HSE06 on r²SCAN geometries predicts that an O atom (bonded to 3 Ga; 3.39 Å from the defect) at interstitial H (charge -1; as a hydroxyl; nearest metals Ga at 2.2 Å, Ga at 2.4 Å, In at 2.7 Å, In at 3.0 Å and Ga at 3.2 Å) in amorphous indium-gallium oxide (1:5 In:Ga) (remark: such values missed their lab check; a learned potential made the glass; metals trap two of the electrons, and in HSE06 such forms are almost never as stable as charge +1; includes a lasting rearrangement of the glass) has a ¹⁷O quadrupole coupling C_Q (eQV_zz/h) of 5.52 MHz.
a collision-limit estimate on CCSD(T)//PBE0-D3(BJ) gives the gas-phase reaction Hf(NEt2)(OMe)3 → Hf(OMe)3 + NEt2 (remark: not checked against measurements) a common logarithm of an upper bound on the high-pressure-limit rate constant in s⁻¹ at 200 °C of -21.7, a common logarithm of an upper bound on the high-pressure-limit rate constant in s⁻¹ at 300 °C of -14.4 and a common logarithm of an upper bound on the high-pressure-limit rate constant in s⁻¹ at 400 °C of -9.2.